Q: What does r2SCAN on r2SCAN+rVV10 geometries give for a Si atom (in Br3Si; bonded to 3 Br, and to Si of the surface) of reacted SiBr4 (split into Br3Si (on Si) and Br (on Si)) on bare Si(100) p(2×2) surface with tilted dimers (coverage 0.85 per nm²) (remark: other products may be lower)?
A: The ground-state partial charge on Si from Bader analysis is 1.58 e, the atoms-in-molecules (AIM) charge on Si with the core vacancy present and its charge counted is 0.63 e and the Bader electrons gained by the adsorbate upon core-hole creation (overestimates the charge transfer) is 0.53.

Q: What does r2SCAN on r2SCAN+rVV10 geometries give for a Si atom (in C4H12NSi; bonded to 2 H and N, and to O of the surface) of reacted SiH2(NEt2)2 (split into C4H12NSi (on O) and C4H10N (on Si)) on dried amorphous SiO2, with strained, exposed Si and 1.4 free OH per nm² (coverage 0.69 per nm²) (remark: one small patch, and a learned potential made the glass; the surface is metastable, as it has a lower form; other products may be lower)?
A: The ground-state partial charge on Si from Bader analysis is 2.90 e, the atoms-in-molecules (AIM) charge on Si with the core vacancy present and its charge counted is 2.50 e and the Bader electrons gained by the adsorbate upon core-hole creation (overestimates the charge transfer) is 0.23.

Q: What does r2SCAN on r2SCAN+rVV10 geometries give for a surface Si atom (bonded to 4 N, and to O of the adsorbate; 1.7 Å below the adsorbate-free surface's top heavy atom) beside intact adsorbed MeCHO on Si3N4 (amorphous, 4.3 NH2 + 4.3 NH per nm²) (coverage 0.86 per nm²) (remark: one small patch, and a learned potential made the glass; the surface is metastable, as it has a lower form; at best metastable, as a reacted form is lower)?
A: The ground-state partial charge on Si from Bader analysis is 3.08 e and the atoms-in-molecules (AIM) charge on Si with the core vacancy present and its charge counted is 2.93 e.